Calculated properties

* Ca2IrGe2 [C2/m]: r2SCAN mean Bader charge (Ca) 1.36 e, mean Bader charge (Ir) -1.31 e, mean Bader charge (Ge) -0.71 e
* trigonal thallium calcium nickel fluoride Tl3CaNi2F9 [P-3m1]: r2SCAN+U mean Bader charge (Tl) 0.88 e, mean Bader charge (Ca) 1.67 e, mean Bader charge (Ni) 1.50 e, mean Bader charge (F) -0.81 e
* orthorhombic titanium manganese boride TiMn2B4 [Immm]: r2SCAN mean Bader charge (Ti) 1.54 e, mean Bader charge (Mn) 0.71 e, mean Bader charge (B) -0.74 e
* orthorhombic calcium palladium phosphide Ca2Pd7P4 [Pmn21]: r2SCAN mean Bader charge (Ca) 1.45 e, mean Bader charge (Pd) -0.21 e, mean Bader charge (P) -0.35 e
* tetragonal Br2Cl4NiRb2 [I4/mmm]: r2SCAN+U+rVV10 mean Bader charge (Rb) 0.86 e, mean Bader charge (Ni) 1.04 e, mean Bader charge (Br) -0.37 e, mean Bader charge (Cl) -0.51 e
* orthorhombic niobium ruthenium silicide Nb2Ru5Si [Pbam]: r2SCAN mean Bader charge (Nb) 1.37 e, mean Bader charge (Ru) -0.62 e, mean Bader charge (Si) 0.34 e
* 3R-tungsten diselenide: r2SCAN+rVV10 mean Bader charge (W) 1.17 e, mean Bader charge (Se) -0.59 e
* tetragonal Mg4VPt15 intermetallic [P4/mmm]: r2SCAN mean Bader charge (Mg) 1.66 e, mean Bader charge (V) 1.45 e, mean Bader charge (Pt) -0.54 e
* La3NiPd2Sn3 [P-62m]: r2SCAN mean Bader charge (La) 1.43 e, mean Bader charge (Ni) -0.61 e, mean Bader charge (Pd) -1.19 e, mean Bader charge (Sn) -0.43 e
* tetragonal Ca2Ag4Zn3Ga intermetallic [P-4m2]: r2SCAN mean Bader charge (Ca) 1.44 e, mean Bader charge (Ag) -0.66 e, mean Bader charge (Zn) -0.06 e, mean Bader charge (Ga) -0.02 e
* orthorhombic perovskite calcium hafnium sulfide: r2SCAN mean Bader charge (Ca) 1.55 e, mean Bader charge (Hf) 2.27 e, mean Bader charge (S) -1.27 e
* monoclinic ZrCoZn11 intermetallic [C2/m]: r2SCAN mean Bader charge (Zr) 1.49 e, mean Bader charge (Co) -0.34 e, mean Bader charge (Zn) -0.10 e
* tetragonal SrYbCd2Bi4 intermetallic [I4mm]: r2SCAN+rVV10 mean Bader charge (Sr) 1.37 e, mean Bader charge (Yb) 1.37 e, mean Bader charge (Cd) 0.10 e, mean Bader charge (Bi) -0.73 e
* monoclinic Y3CoGa3 intermetallic [C2/m]: r2SCAN mean Bader charge (Y) 1.58 e, mean Bader charge (Co) -0.77 e, mean Bader charge (Ga) -1.32 e
* trigonal barium manganese plutonium oxide Ba3Mn2PuO9 [P-3m1]: r2SCAN+U mean Bader charge (Ba) 1.57 e, mean Bader charge (Mn) 1.93 e, mean Bader charge (Pu) 2.44 e, mean Bader charge (O) -1.23 e
* tetragonal cesium molybdenum fluoride Cs3MoF8 [I-42m]: r2SCAN+U mean Bader charge (Cs) 0.93 e, mean Bader charge (Mo) 2.96 e, mean Bader charge (F) -0.72 e
* triclinic C12H14CoN4O4S2 [P-1]: r2SCAN+rVV10 mean Bader charge (Co) 1.46 e, mean Bader charge (C) 0.23 e, mean Bader charge (O) -0.97 e, mean Bader charge (N) -1.11 e, mean Bader charge (H) 0.27 e, mean Bader charge (S) 0.16 e
* monoclinic C4F2KO2 [P2/c]: r2SCAN mean Bader charge (K) 0.90 e, mean Bader charge (C) 0.76 e, mean Bader charge (O) -1.29 e, mean Bader charge (F) -0.67 e
* LiTl2Rh3F12 [R-3m]: r2SCAN mean Bader charge (Li) 0.92 e, mean Bader charge (Tl) 0.91 e, mean Bader charge (Rh) 1.68 e, mean Bader charge (F) -0.65 e
* HoHg [Pm-3m]: r2SCAN mean Bader charge (Ho) 1.56 e, mean Bader charge (Hg) -1.56 e
* triclinic C14H13NO2 [P-1]: r2SCAN+rVV10 mean Bader charge (C) 0.15 e, mean Bader charge (H) 0.13 e, mean Bader charge (O) -1.25 e, mean Bader charge (N) -1.35 e
* monoclinic Sr3Pd2Bi4 intermetallic [C2/m]: r2SCAN+rVV10 mean Bader charge (Sr) 1.41 e, mean Bader charge (Pd) -0.83 e, mean Bader charge (Bi) -0.65 e
* rhombohedral C3SY8 [R-3m]: r2SCAN+rVV10 mean Bader charge (Y) 1.22 e, mean Bader charge (C) -2.45 e, mean Bader charge (S) -1.82 e
* rhombohedral Sr3Cu2In7 intermetallic [R-3m]: r2SCAN mean Bader charge (Sr) 1.31 e, mean Bader charge (Cu) -0.41 e, mean Bader charge (In) -0.44 e